At the HSE06 ΔSCF level, an O atom (bonded to 3 Al at 1.78 to 1.95 Å; 2.8 Å from the defect's centre; 2.8 Å into the amorphous Al2O3 from the interface) at an O vacancy (charge 0; 4.2 Å into the amorphous Al2O3 from the interface) in a stack of amorphous ZrO2 on amorphous Al2O3 (remark: atoms' shifts narrowly missed their lab check; one small model of the interface; includes this model's interface dipole) shows an O 1s core-level shift with respect to the mean binding energy in the interior of a-ZrO₂ without the defect of 0.82 eV.
At the PBEsol ΔSCF on HSE06 geometries level, an O atom (bonded to 3 Hf at 2.08 to 2.12 Å; 3.1 Å from the defect's centre; 2.4 Å into the amorphous HfO2 from the interface) at a Si dangling bond (backed by three Si) with added F (charge 0; 0.1 Å into the amorphous HfO2 from the interface) in a stack of HfO2 on Si(001) (remark: atoms' shifts narrowly missed their lab check; one small model of the interface) shows an O 1s core-level shift with respect to the mean binding energy in the interior of a-HfO₂ without the defect of -0.13 eV, an initial-state (IS) core-level shift ΔEIS of O 1s, with the mean binding energy inside the defect-free amorphous HfO₂ taken as zero of -0.05 eV and a core-hole relaxation contribution to the O 1s chemical shift vs. the defect-free a-HfO₂ interior average of -0.08 eV.